Simulation summary

crystal	case	functional	remark	O 1s core ionization energy (relative to the vacuum level of the surface with no adsorbate, calibrated using one experimental peak) [eV]	ΔEB(O 1s) relative to the substrate line [eV]
α-cristobalite SiO2(101) with 4.9 Q³ silanols/nm²	O atom (in Cl3H2MoO2; bonded to H and Mo; donating an H bond to O; one of 2 alike) of the adsorbed product of the step O-MoOCl3* + H2O → O-MoCl3(OH)2* (earlier: MoOCl4 binds at O-H and loses Cl as HCl), coverage 0.61 per nm²	PBEsol ΔSCF on r²SCAN+rVV10 geometries	its lab check passed, but had no case like this; the product may have lower forms	537.84	-0.10